| Formula | Symmetry | Method | Remark | Result |
|---|---|---|---|---|
| K3Na3SnBr8 | R-3m, rhombohedral | r2SCAN+rVV10 | - | cell volume per atom 32 Å³ per atom |
| Nb3RhIr2 | P4/mmm, tetragonal | r2SCAN meta-GGA | - | absorptive part of the interband relative permittivity at 3 eV 25; absorptive part of the interband relative permittivity at 5 eV 14 |
| Ba2RhZnN | P21/m, monoclinic | r2SCAN+rVV10 | - | real part of the dielectric constant at a wavelength of 633 nm 1.7; ε″(633 nm) 11 |
| Cu2BeSnS4 | I-42m, tetragonal | r2SCAN meta-GGA | - | EFG tensor eigenvalue Vzz for Cu -1.87 ×10²¹ V/m²; asymmetry parameter of the electric field gradient at Cu 0.00; Cu quadrupolar coupling constant CQ (absolute value) 9.96 MHz; Cu NQR frequency ν_NQR (highest line) 4.98 MHz; EFG tensor eigenvalue Vzz for Be -0.011 ×10²¹ V/m²; asymmetry parameter of the electric field gradient at Be 0.00 |
| Rb2TbTmTe4 | P2/m | HSE06 hybrid DFT | 4f levels left out | computed smallest valence-to-conduction band separation at the same k-point 1.94 eV |
| Fe2RhCu | P4/mmm, tetragonal | r2SCAN meta-GGA | - | absorption cross section per particle volume (C_abs/V) for a small sphere immersed in water, 400 to 700 nm 14 μm²/μm³; absorption cross section per particle volume (C_abs/V) for a small sphere immersed in water, 700 to 1350 nm 4.5 μm²/μm³ |
| Mg8NiGa2 | C2/m, monoclinic | r2SCAN meta-GGA | - | L* (CIELAB colour) 88; a* value 0.00; yellowness (b*) -1; CIELAB chroma C* 1 |
| Sc6Co5Pt | Cmmm, orthorhombic | r2SCAN meta-GGA | - | computed E_gap 0.0 eV |